Crystal  Case  Method  Remark  Result
amorphous 2:1:1 indium-gallium-zinc oxide  In atom (bonded to 6 O; 3.87 Å from the defect) at an O vacancy holding one H (charge -1; as H on metal; the missing O was bonded to 2 In and 1 Ga; nearest metals Ga at 1.5 Å, In at 1.7 Å, In at 2.3 Å, Ga at 3.8 Å and In at 3.9 Å)  LAK on r2SCAN geometries  such values missed their lab check, which had only other elements; a learned potential made the glass; metals trap two of the electrons, and in HSE06 such forms are almost never as stable as charge +1  quadrupole coupling C_Q of ¹¹⁵In 136 MHz
gas-phase DI process e⁻ + Ir(CO)3(NO) → 2e⁻ + Ir(CO)2(NO)⁺ + CO  -  ωB97M-V//ωB97X-D3(BJ)  not checked against measurements; far from the other functionals  thermochemical threshold energy at 0 K 9.61 eV
interstitial Cl in amorphous In-Ga-Zn oxide (In:Ga:Zn = 1:1:2)  at a site where it rests at charge -1 as a chloride ion, with Cl bonded to Zn at 2.37 Å, In at 2.68 Å, Fermi level at the conduction band minimum, against ½Cl2  HISS  a learned potential made the glass; not checked against measurements; one site in one model  formation energy (charge -1) -2.09 eV
a-InGaZnO4 model prepared by cooling at 3 K/ps  O atom (bonded to 1 In, 1 Ga and 2 Zn; 2.94 Å from the defect) at an O vacancy (charge 0; the missing O was bonded to 2 Ga and 1 Zn; nearest metals Zn at 1.4 Å, Ga at 1.6 Å, Ga at 2.6 Å, Ga at 3.2 Å and Zn at 3.5 Å)  DFT (r2SCAN)  not checked against measurements; a learned potential made the glass; with the core hole its sign may differ  initial-state O 1s binding-energy shift (relative to its element's mean in the defect-free film) -0.06 eV; initial-state O 1s binding-energy shift (relative to the same atom without the defect) -0.26 eV
amorphous In-Ga-Zn oxide (In:Ga:Zn = 1:1:4)  Zn atom (bonded to 4 O at 1.88 to 1.99 Å), defect-free, quenched sample 4  HSE06 on r2SCAN geometries  such values missed their lab check; a learned potential made the glass  quadrupole coupling C_Q of ⁶⁷Zn 14.6 MHz
AlHMe2 adsorbed on Si0.5Ge0.5(100)-(2×1), with one H on each dimer atom  coverage 0.82 per nm², intact  r2SCAN+rVV10  not checked against measurements; one random arrangement of the alloy; counts from the monomer, though the vapour can be largely dimers  adsorption energy (negative if bound) -0.71 eV
WF6 adsorption complex on clean Pt(111)  coverage 0.94 per nm², intact  r2SCAN+rVV10  the program warned about an electronic state  deformation energy of the surface 0.00 eV; deformation energy of the adsorbate 0.00 eV; interaction energy of the deformed adsorbate and surface -0.44 eV; nonlocal dispersion term of the adsorption energy -0.32 eV
the reaction C2* → 2 C* on CoSi2(111)  -  non-spin-polarized r2SCAN+rVV10//rev-vdW-DF2 in VASP  the same calculation in rev-vdW-DF2 missed its lab check; these minima needn't be the lowest  forward barrier from the local minimum just before the transition state 1.923 eV; reverse barrier from the local minimum just after the transition state -0.007 eV
Si(100)-(2×1), with one OH and one H on each dimer, and every OH on the same side of the row  (dimethylamino)trimethylsilane adsorbed, 1.18 nm² cell  rev-vdW-DF2//r2SCAN+rVV10  not checked against measurements  molecular adsorption energy (negative if bound) -0.81 eV
a free-standing (110) film of 4 cation layers cut from tetragonal (P42/nmc) ZrO2  indexed on a 3.6 × 3.6 × 5.2 Å cell, with 2 × (O replaced by 2 F) on each face per 26 Å² cell  LDA on r2SCAN+rVV10 geometries  not checked against measurements; the film left that phase as it relaxed, and what it became depends on the search  excess energy per surface area (mean of both faces, relative to the crystal and free HF and H2O at 0 K) -1.574 J/m²; energy relative to the bulk monoclinic (P21/c) phase and free HF and H2O at 0 K -595.0 meV per cation; magnitude of the difference between its faces' vacuum levels 0.00 eV
amorphous Ga-Zn oxide (Ga:Zn = 1:1)  O atom (bonded to 3 Ga; 3.70 Å from the defect) at an O vacancy (charge +2; the missing O was bonded to 2 Ga and 1 Zn; nearest metals Ga at 1.9 Å, Ga at 2.0 Å, Zn at 2.2 Å, Zn at 3.1 Å and Ga at 3.2 Å)  DFT (r2SCAN)  such values missed their lab check; a learned potential made the glass  quadrupole coupling C_Q of ¹⁷O 6.00 MHz; field-gradient asymmetry η 0.20
added Mo atom in a-In2O3  charge +6, mean over cells' lowest sites  DFT (r2SCAN)  a learned potential made the glass  Bader charge of Mo 2.81 e; net spin moment 0 μB